Computed values

| Compound | Symmetry | Case | Method | Remark | Result |
|---|---|---|---|---|---|
| ordered Hf0.5Zr0.5C | P4/mmm, no. 123 | - | r2SCAN+rVV10 | - | crystal density 9.60 g cm⁻³; energy relative to competing phases 5 meV/atom; cohesive energy of the solid 8.09 eV per atom; Fermi-level density of states 0.12 per eV per atom |
| SrTi2O5 | Cmcm | gap: HSE06, wavelength: 589, thickness: 500 | an independent-particle absorption spectrum (r2SCAN, shifted to HSE06's gap) | - | calculated absorption onset relative to the band gap 0.08 eV; index of refraction n for 589 nm light 2.25; birefringence Δn at 589 nm 0.063 |
| Cu3Au-type Cu3Pt | - | - | DFT-r2SCAN | - | rigidity modulus 62 GPa; E-modulus 167 GPa |
| cadmium polonide | F-43m, no. 216 | - | Boltzmann equation in r2SCAN+rVV10 | - | off-diagonal share of the lattice thermal conductivity at 300 K from r2SCAN Boltzmann transport 2.00 %; r2SCAN Boltzmann-equation mean phonon linewidth relative to frequency at 300 K 3.10 % |
| PtPbTe | P213, no. 198 | - | DFT-r2SCAN | - | E_f -0.42 eV per atom |
| NbTi3C4 | Pm-3m, no. 221 | - | DFT-r2SCAN | - | calculated E_gap 0.00 eV |
| CuY2TlS4 | Cmcm, no. 63 | - | HSE06 with independent particles, at long wavelengths | - | zero-frequency IPA birefringence from the HSE06 band structure 0.034; long-wavelength refractive index (HSE06-IPA) 2.51 |
| CaTi3O7 | Pnma | - | r2SCAN+rVV10 | - | rigidity modulus 41 GPa; E-modulus 93 GPa |
| Gd3SbO7 | Cmcm, no. 63 | - | DFT-HSE06 | - | calculated E_gap 4.63 eV |
| Ti3Sc5N8 | R-3m, no. 166 | - | DFT-r2SCAN | - | r2SCAN resistivity of a square wire of width 8 nm at 300 K, including any spin-orbit correction 31.9 μΩ-cm; Drude relaxation time at 300 K (r2SCAN, with any spin-orbit correction) 11.2 fs; ρ_ph(77 K) from Ziman's formula (r2SCAN, with any SOC correction) 0.78 μΩ-cm; plasma energy ħω_p calculated with r2SCAN, including any SOC shift 5.25 eV; (1/ρ)(dρ/dT) of the phonon-limited resistivity at 300 K in r2SCAN with any SOC correction 0.491 % per K; electrical resistivity anisotropy ratio (max/min) 1.03 |
| MoVCrO7 | P-1, no. 2 | - | HSE06, on the structure from r2SCAN+U, of the electrons alone, at long wavelengths | - | birefringence δ 0.132; refractive index (RI) 2.004 |
| AlMoZr | Cmcm, no. 63 | - | r2SCAN, from the optical spectrum | - | Drude plasma energy ħω_p 3.25 eV |
| YLi4As2 | R-3m, no. 166 | - | DFT-PBEsol | - | total magnetic moment per atom 0.00 μ_B/atom |
| Zn2CdO3 | Cc, no. 9 | - | DFT-r2SCAN | - | rigidity modulus 30 GPa; E-modulus 84 GPa |
| GaZnPS | R3m, no. 160 | - | BSE on r2SCAN | - | S K-edge linear dichroism 0.24 Mb; energy of the first S K-edge peak below the conduction band minimum (BSE) -0.8 eV |
| WC-type vanadium nitride | - | - | DFT-r2SCAN | - | r2SCAN resistivity of a square wire of width 8 nm at 300 K, including any spin-orbit correction 86.0 μΩ-cm; Drude relaxation time at 300 K (r2SCAN, with any spin-orbit correction) 94.9 fs; ρ_ph(77 K) from Ziman's formula (r2SCAN, with any SOC correction) 0.64 μΩ-cm; plasma energy ħω_p calculated with r2SCAN, including any SOC shift 1.61 eV; phonon-limited (1/ρ)(dρ/dT) at T = 300 K 0.578 % per K; resistivity anisotropy ρ_max/ρ_min (r2SCAN, with any spin-orbit correction) 1.10 |
| SnNi2Sc2 | P4/mbm, no. 127 | - | r2SCAN, from the Fermi surface | - | average plasma frequency ω_p 4.31 eV |
| CuMg2InSe4 | I-42m | - | DFT-r2SCAN | - | crystal density 4.43 g cm⁻³; energy relative to competing phases 20 meV/atom; cohesive energy of the solid 3.47 eV per atom |
| CuAu-ordered GaSb0.5As0.5 | - | - | HSEsol | - | atomic volume 25.1 Å^3/atom |
| La3Mg7Tl4 | C2/m | - | DFT-r2SCAN | - | room-temperature resistivity 60.5 μΩ-cm |
| NiGeO3 | R3c, no. 161 | - | r2SCAN+U | - | E_f -1.60 eV per atom |
| (100) spinel Rh2MgO4 surface | - | different surface termination | DFT-r2SCAN | may be polar | surface formation energy 1.92 J/m^2 |
| Bi2Ge2S5 | Pnma, no. 62 | - | r2SCAN+rVV10 | - | atomic volume 23.3 Å^3/atom |
| PdTa | P4/nmm, no. 129 | - | DFT-r2SCAN | - | total magnetic moment per atom 0.00 μ_B/atom |